* CoPt₃Ni₃(010) (space group Imm2), 9.0 Å thick layer: DFT (PBEsol) electronic density of states near the Fermi level (within about 0.2 eV) 1.397 states/eV per atom, spin polarization around the Fermi energy -58.07 %, max. atomic spin moment m_s 2.019 μ_B
* HfS₃ (space group P2₁/m): DFT (PBEsol) (remark: doubtful: it includes the strain energy of another functional's geometry) enthalpy of formation -1.3 eV atom⁻¹
* Y₂Sc₅N₇ (space group Immm): r2SCAN meta-GGA unit-cell edge length a 3.258 angstrom, b lattice parameter 4.639 angstrom, unit-cell edge length c 22.88 angstrom
* HfZr₂Ni₄Bi₄ (space group Fmm2), neutral point defect Vac_{Bi} (8-fold site), 33-atom simulation cell, with respect to the elemental phases: PET-OMat-S+D3(BJ) (machine-learned potential) formation energy 4.3 eV
* Ca₂NBr(11-20) (space group R-3m), 3.7 Å thick layer: DFT-LDA electron affinity (EA) 2.2 eV
* CsVCl6 (space group C2/m), (010) surface, 13.8 Å film: HSE06 hybrid DFT VBM depth below vacuum 8.0 eV
* johachidolite (CaAlB₃O₇), neutral point defect Vac_{B} (site 1 of 2), 48-atom simulation cell, with respect to the elemental phases: HSE06 hybrid DFT formation energy 12.0 eV
* AuSn(100) (space group Pnma), 13.0 Å thick layer: HSE06 hybrid DFT workfunction 4.5 eV
* TiTaAl, thin film exposing the (10-10) face, ≈8 Å thick, Al → Ga substitution at the outermost Al sites: r2SCAN meta-GGA electronic density of states near the Fermi level (within about 0.2 eV) 0.814 states/eV per atom
* AgP2BiS6 (space group P-1), Ti substituting for Bi, 1 in 4: DFT (PBEsol) cell spin magnetic moment 1 μ_B, max. atomic spin moment m_s 0.730 μ_B
* Ga₅Al₂Sb₇ (space group Cm), point defect Cd_{Ga} (site 2 of 5), substituted fraction x = 1/15: HSE06 hybrid DFT calculated maximum gap around the Fermi energy 0.664 eV, calculated HOMO-LUMO energy gap ΔE_HL 0.000 eV
* perovskite SrHfS3 (space group Pnma), (100) surface, 10.6 Å film: vdW-DF3-opt1 VBM depth below vacuum 6.2 eV
* Cu₉Al₂Ge (space group P4/mmm): DFT (PBEsol) electronic density of states near the Fermi level (within about 0.4 eV) 0.297 states/eV per atom
* rock salt ZnO: DFT (PBEsol) calculated maximum gap around the Fermi energy 0.875 eV, calculated HOMO-LUMO energy gap ΔE_HL 0.875 eV; vs measured: ZnO (P63mc): band gap 3.37 eV (300 K)
* In₇P₆As (space group R3m), point defect Pb_{In} (site 2 of 7), substituted fraction x = 1/21: r2SCAN meta-GGA calculated HOMO-LUMO energy gap ΔE_HL 0.000 eV
* GeSi₂ (space group Pm), point defect B_{Si} (site 4 of 8), substituted fraction x = 1/16: SevenNet-0 (machine-learned potential) ΔE_sub 0.9 eV